Simulation summary

When 6H-SiC is calculated with PBE (remark: doubtful: it includes the strain energy of another functional's geometry), the total-energy difference E − E_P3m1 is -0.28 meV per atom.